Simulation summary

crystal  space group  case  functional  remark  result
low quartz (silica)  -  Pd interstitial, with the pure elements as reservoirs  rev-vdW-DF2 with HSE06 band edges  a lower state may be missing; not checked against measurements  ΔH_f (E_F = E_VBM + E_g/2) 3.70 eV; stable charge state q at midgap E_F 1 e
amorphous indium gallium zinc oxide with an atomic ratio of In:Ga:Zn = 10:1:1  -  O atom (neighbours In at 2.17 Å (which has 6 O), In at 2.23 Å (5 O), In at 2.23 Å (5 O), In at 2.27 Å (6 O)), defect-free, quenched sample 4  HSE06 ΔSCF on r²SCAN geometries  not checked against measurements; a learned potential made the glass  O 1s core-level shift (CLS) from the mean O binding energy in the pristine film -0.46 eV
silicon (Si)  Fd-3m, No. 227  In dopant at an Si lattice site, 1/2⟨110⟩{001} Lomer edge dislocation,, Burgers vector 1/2⟨110⟩, line along ⟨110⟩, glide plane (001), core structure: 5/7 ring, one defect per 15.4 Å of line  HSE06 on r²SCAN geometries  the same calculation in r2SCAN missed its lab check; the crystal between the cell's cores is strongly sheared  dislocation binding energy for a Fermi level 0.23 eV above the valence band maximum, positive if attractive 1.54 eV; dislocation binding energy for a Fermi level 0.93 eV above the valence band maximum, positive if attractive 1.54 eV
gaseous CoCl(NCMe)  -  name: (acetonitrile)chlorocobalt  ωB97M-V//ωB97X-D3(BJ)  not checked against measurements  adiabatic ionization energy (AIE) 7.13 eV
aq. HO₂⁻ oxidation of GeH₃-SiH₃ (Ge-Si bond, cluster model for SiGe)  -  3 further explicit waters, etchant at 1 mol/L, multistep oxidation  LC-ωPBE-D3(BJ)/SMD//B3LYP-D4  this method missed its lab check  ΔG(separated reactants → reactant complex) at 25 °C 31.3 kJ/mol; activation free energy from the separated reactants to the first transition state (Si–O bond formation) at 25 °C 34.9 kJ/mol; intermediate Gibbs free energy w.r.t. reactants at infinite separation (unbroken bond, 25 °C) 27.7 kJ/mol; Gibbs energy of the second transition state relative to the separated reactants (Ge-O forms, Ge-Si breaks, O-O breaks and H transfer, 25 °C) 69.6 kJ/mol; free energy of the product complex with respect to the isolated reactants at 25 °C -416.6 kJ/mol
amorphous indium gallium zinc oxide with an atomic ratio of In:Ga:Zn = 4:1:1  -  In atom (bonded to 6 O; 2.16 Å from the defect) at an O vacancy (charge +2; the missing O was bonded to 2 In and 1 Ga; nearest metals In at 2.1 Å, In at 2.2 Å, Ga at 2.2 Å, In at 3.2 Å and In at 3.9 Å)  LAK on r²SCAN geometries  such values missed their lab check, which had only other elements; a learned potential made the glass  quadrupole coupling constant C_Q of ¹¹⁵In 202 MHz
substitutional V on the W site in amorphous WN  -  mean over sites  RPBE on r²SCAN geometries  not checked against measurements; a learned potential made the glass  site-substitution energy against elemental bulk V and W -1.33 eV
trinickel silicide (Ni₃Si)  Pm-3m, No. 221  V_Ni–V_Si complex  DFT-PBEsol  the same calculation in r2SCAN missed its lab check on diffusion in compounds; uses lower magnetic states in which it wasn't relaxed  migration energy 0.84 eV; activation energy for diffusion (formation + migration), stoichiometric crystal at 300 °C 4.69 eV; activation energy for migration, measured from the lowest-lying metastable configuration on the path 0.76 eV
amorphous indium gallium zinc oxide with an atomic ratio of In:Ga:Zn = 1:1:2  -  O atom (bonded to 1 In, 1 Ga and 2 Zn; 3.87 Å from the defect) at an O vacancy (charge 0; the missing O was bonded to 1 In, 1 Ga and 2 Zn; nearest metals Zn at 1.8 Å, Ga at 2.1 Å, In at 2.5 Å, Zn at 2.6 Å and Zn at 2.9 Å)  DFT-r2SCAN  such values missed their lab check; a learned potential made the glass  C_Q (e²qQ/h) of ¹⁷O -1.95 MHz; asymmetry η_Q of the quadrupole coupling tensor 0.84
H₃PO₄ attack on the phosphosilicate glass (PSG) model cluster PO(OH)₂-OSi(OH)₃ in water with rupture of the P–O bond  -  3 further explicit waters, etchant at 1 mol/L, an alternative to the lowest path found, dissociative path  LC-ωPBE-D3(BJ)/SMD//B3LYP-D4  this method missed its lab check; rough, as a constrained structure stands in for a saddle  Gibbs energy of activation at 25 °C taken as the largest increase from the reactants or any preceding minimum 173.1 kJ/mol
amorphous HfO₂ sandwiched between two Pt(111) electrodes  -  O atom (bonded to 4 Hf at 2.07 to 2.37 Å; 3.1 Å into the amorphous HfO2 from the electrode's outer plane) in a stack  LAK ΔSCF on r²SCAN geometries  atoms' shifts narrowly missed their lab check; one small model of the interface; the stack has a lower, rebuilt form; the shift's zero is unsure by a few tenths of an eV  ΔE_B(O 1s) relative to the a-HfO₂ average taken 3–5.5 Å from the metal electrode 0.16 eV
wurtzite aluminum nitride  P6₃mc, No. 186  Ag interstitial, in the lowest form on its migration path  DFT-PBEsol  not checked against measurements  min eig(P_ij), elastic dipole tensor, q = +1, E_F − E_VBM = 0 (positive for expansion) 16.1 eV; median eigenvalue of P_ij for q = +1 and E_F = E_v (positive = lattice expansion) 17.7 eV; maximum eigenvalue of the elastic dipole tensor P_ij for q = +1 and E_F = E_VBM (positive = expansive) 30.0 eV
silicon carbide (SiC)  P6₃mc, No. 186  substitutional Se on the Si site at the (4,2) single Shockley stacking fault on the (0001) plane, 6H polytype, Zhdanov numbers counted towards the Si face, charge 0  DFT-r2SCAN  -  selenium Bader net charge at the nearest site to the fault plane 0.44 e; nearest-neighbour distance of Se at the site closest to the fault plane 1.944 Å; Q_Bader(Se), far from the fault 0.68 e; Se nearest-neighbour distance far from the fault plane 1.982 Å; V_rel (far from the fault) 8.7 Å^3
H + La system (two neutral atoms in free space)  -  lowest electronic state found, relative to the separate atoms  scalar-relativistic CCSD(T)  not checked against measurements  interaction energy at a separation of 0.35 Å 349.7 eV; interaction energy at a separation of 0.4 Å 253.9 eV; interaction energy at a separation of 0.45 Å 190.6 eV; interaction energy at a separation of 0.5 Å 146.3 eV; interaction energy at a separation of 0.6 Å 89.14 eV; interaction energy at a separation of 0.7 Å 55.08 eV
Pb-substituted polar orthorhombic ZrO₂ with Pb on 6.25% of cation sites and 3.12% of the O sites vacant to compensate it  -  stress-free, one quasi-random Zr30Pb2O62 cell, single domain, axis 1 the long one and 3 along the polarization as counted from fluorite  DFT-HSE06  not checked against measurements  piezoelectric strain constant d33 -1.1 pm/V; piezoelectric strain constant d31 -4.7 pm/V; piezoelectric strain constant d32 -3.8 pm/V; piezoelectric strain constant d15 -4.6 pm/V; piezoelectric strain constant d24 7.0 pm/V; d33,f with in-plane substrate clamping, along c -3.45 pm/V
x = 1.75 composition of a-SiOₓ modeled by Si₄₀O₇₀  -  one H2 molecule, at one cell's lowest site, centred 3.07 Å from the nearest atom of the undisturbed glass, closest contact H to O 2.85 Å, at rest  r²SCAN+rVV10  the glass is a bond-switching model  rigid-host harmonic ω_max of the guest 4350 cm^-1; guest harm. vib. freq. (2nd highest, glass fixed) 290 cm^-1; 3rd largest harmonic wavenumber of the guest species with the host immobilized 200 cm^-1; 4th highest harmonic eigenfrequency of the guest with the glass immobilised 180 cm^-1; 5th highest harmonic eigenfrequency of the guest with the glass immobilised 120 cm^-1